Calculated properties

We ran r²SCAN+rVV10 on BaMg5Bi4 (P-3m1) and found that its ratio of bulk to shear moduli (K/G) is 2.13, its speed of longitudinal sound waves is 3.28 km s⁻¹, its transverse speed of sound is 1.76 km s⁻¹, its mean sound velocity v_m is 1.97 km s⁻¹, its θ_D is 187 K and its minimum phonon thermal conductivity is 0.39 W/(m K). We ran r²SCAN on CaAgGa3 (Cmcm) and found that its electric field gradient V_zz at Ca is 1.46 ×10²¹ V/m², its calcium electric field gradient (EFG) asymmetry parameter is 0.09, its absolute value of the nuclear quadrupole coupling constant of calcium is 1.44 MHz, its Ca NQR frequency ν_NQR (highest line) is 0.309 MHz, its electric field gradient V_zz at Ag is -5.06 ×10²¹ V/m² and its silver electric field gradient (EFG) asymmetry parameter is 0.95. We ran r²SCAN shifted to the HSE06 gap on MgGa4S7 (Pmn21) and found that its n_∞ is 2.23, its ε_∞ is 4.97, its real part of the complex refractive index at 589 nm is 2.33, its long-wavelength Δn is 0.087, its 589 nm birefringence is 0.105 and its ν_d is 18. We ran r²SCAN+rVV10 on Na2TlAgCl6 (R3) and found that its average Bader charge of Na is 0.88 e, its average Bader charge of Tl is 1.36 e, its average Bader charge of Ag is 0.67 e and its average Bader charge of Cl is -0.63 e. We ran r²SCAN on Ba5(AsO4)2(SO4)S (Pm) and found that its shear elastic modulus is 28.3 GPa, its elastic modulus is 72.8 GPa, its transverse contraction ratio is 0.29, its calculated density is 4.85 g/cm^3, its bulk modulus is 56.8 GPa and its universal elastic anisotropy (A_U) is 0.04. When Na4IrO4 (I4/m) is calculated with r²SCAN, the average iridium spin moment with its induced spin polarisation included is 3 μB. When Cs2NiP2S6 (P21/c) is calculated with r²SCAN+rVV10 shifted to the HSE06 gap, the n_∞ is 2.10, the ε_∞ is 4.39, the real part of the complex refractive index at 589 nm is 2.17, the long-wavelength Δn is 0.214, the 589 nm birefringence is 0.242 and the ν_d is 21. When Ba2Pd2Ag (Immm) is calculated with r²SCAN, the interband imaginary permittivity ε″ at 3 eV is 8.8 and the interband imaginary permittivity ε″ at 5 eV is 4.6.